We ran r²SCAN+rVV10 on a surface O atom (bonded to H and Si, and to Ti of the adsorbate; donating an H bond to O; level with the adsorbate-free surface's top heavy atom) beside intact adsorbed TiBr4 on OH/H-terminated Si(100)-(2×1) (one of each per dimer, all OH on the same side of the dimer row) (at a coverage of 0.85/nm²) (remark: the surface is metastable, as it has a lower form) and found that its internuclear distance of the oxygen-hydrogen bond is 0.98 angstrom, its internuclear distance of the oxygen-silicon bond is 1.73 angstrom, its O(surface)-Ti(adsorbate) bond distance is 2.17 angstrom and its H···acceptor distance of the hydrogen bond donated to O is 1.96 angstrom. We ran rev-vdW-DF2 on CHCCHCHCO(ads) on Ir(100) and found that its nearest surface Ir distance from adsorbate C is 2.03 angstrom, its carbon–hydrogen bond length in the adsorbate is 1.10 angstrom, its d_max(C-C) within the adsorbate is 1.52 angstrom and its carbon–oxygen bond length in the adsorbate is 1.20 angstrom. When the boron–scandium complex (B_{Si}–Sc_{Si}) in 4H-silicon carbide (space group P6₃mc) (most stable configuration of each charge state) is calculated with DD-r²SCAN (remark: the pair may not be bound; not checked against measurements), the (-1/-2) charge transition level above the VBM is 1.67 eV, the shift per unit pressure of the (-1/-2) defect level measured from the valence band edge, ET − EV is 9 meV/GPa and the pressure coefficient of the (-1/-2) transition level relative to the conduction band, as depth below the CBM is -6 meV/GPa. When the reaction WCl4* → WCl3* + Cl* (further dissociation; following WCl5 → WCl4* + Cl*; the grafted W is bonded to four Rh of the surface) on uncovered Rh(111) surface (lateral cell area of 0.99 nm²) is calculated with r²SCAN+rVV10 (remark: not checked against measurements; r2SCAN+rVV10's magnetism here may be an artefact), the activation energy is 0.19 eV. We ran r²SCAN ΔSCF on HSE06 geometries on an O atom (bonded to 2 Hf at 1.90 to 1.94 Å with an angle of 142°; 0.8 Å from the defect's centre; 2.4 Å into the amorphous HfO2 from the interface at the Ga face (0001) of GaN) at an O vacancy (charge 0; 2.5 Å into the amorphous HfO2 from the interface at the Ga face (0001) of GaN) in a stack of HfO2 on GaN(0001) (remark: atoms' shifts narrowly missed their lab check; one small model of the interface; atoms move off their sites) and found that its O 1s binding energy shift with respect to the same atom without the defect is -0.97 eV. We ran optB88-vdW//rev-vdW-DF2 on CO-precovered Ru(0001) (7.9 CO per nm²) with adsorbed RuCl₂(CO)₃ (lateral cell area: 1.02 nm²) (remark: the same calculation in rev-vdW-DF2 missed its lab check on clean surfaces; an adsorbed state may be short-lived; it may split as it lands) and found that its shift in adsorption energy vs. the clean surface (positive if weaker) is 2.38 eV. When cyclo[CH(SiH)CHCHCHCH] adsorbed on Si-terminated HfSi(210) (axes b < c < a) is calculated with r²SCAN+rVV10//rev-vdW-DF2 (remark: the same calculation in rev-vdW-DF2 missed its lab check), the energy of formation from SiH₄(g), CH₄(g) and H₂(g) is 5.38 eV. When a Si atom (bonded to 4 N at 1.66 to 1.85 Å; 2.8 Å from the defect's centre; 4.5 Å into the amorphous Si3N4 from the other interface) at a Si dangling bond (backed by three N) with Sb in place of the Si (charge +1; spin moment 1 μB; 6.7 Å into the amorphous Si3N4 from the interface) in a stack of SiO₂ over Si₃N₄ is calculated with HSE06 ΔSCF (remark: atoms' shifts narrowly missed their lab check; one small model of the interface; the mean of any spin-split line; the frozen core made Si's shifts 12% too large in test molecules), the Si 2p binding energy shift with respect to the same atom without the defect is 0.42 eV. We ran transition-state theory on r²SCAN+rVV10 on a single Al adatom on diamond(111), with one H on each top C atom (remark: this method missed its lab check on barriers; a lower point lies beside this saddle; the prefactor is assumed, and may be tenfold off; only a scale, as the barrier is under 3 kT) and found that its single-path hopping rate in the most favorable direction at 25 °C is 5.5e+12 s⁻¹, its single-path hopping rate in the most favorable direction at 100 °C is 7.1e+12 s⁻¹, its single-path hopping rate in the most favorable direction at 250 °C is 1e+13 s⁻¹ and its single-path hopping rate in the most favorable direction at 400 °C is 1.3e+13 s⁻¹. When the lanthanum–hydrogen complex (La_{Hf}–Hᵢ) in hafnium oxide (HfO₂) (space group Pca2₁) (charge +1, spin 1/2, about C1 symmetry, nucleus: Hf with 7 O at 2.02 to 2.26 Å, 4.02 Å from the atom with the most spin) is calculated with DD-PBE0 on HSE06 geometries (remark: a lower, rearranged state exists; the electron may be partly the host's own; the isotropic part lacks core polarization), the ¹⁷⁷Hf Fermi contact hyperfine interaction is 14.4 MHz and the dipolar ¹⁷⁷Hf hyperfine coupling constant T (A∥ = a_iso + 2T) is 4.91 MHz. When Ca on Y's site in cubic Y2O3 (space group Ia-3) (on the Y site with 6 O neighbours at a mean 2.28 Å, net spin 1 μB at charge 0 and 0 μB at charge -1) is calculated with r2SCAN meta-GGA (remark: the same atoms are lower as another defect; depends on the cell's size; this method missed its lab check), the (0/-1) charge transition level above the VBM is 0.14 eV and the (0/-1) charge transition level below the CBM is 4.53 eV. When the H-decorated V_O near the interface between the (001) face of monoclinic HfO₂ and amorphous SiO₂ (distance to interface 1 = 2.5 Å, in m-HfO₂) is calculated with HISS (remark: one site in one model; a nearby site is lower; a lower state of another sort isn't counted; includes a wider rearrangement of the stack; the same calculation in HSE06 missed its lab check), the trap level Et(+1/-1) above EV of monoclinic HfO₂ is 5.25 eV.